Calculated properties

Crystal & System & Theory & Remark & E$_{seg}$ vs. substitutional solute in bulk Ru (E$_{seg}$ < 0: segregation favored) [eV] \\
\hline
Cr at the (11-23)[1-100] symmetric tilt grain boundary in hcp Ru & substituting for Ru 3.1 Å from the boundary plane, one solute atom per 0.83 nm² & r2SCAN & this method missed its lab check & -0.10 \\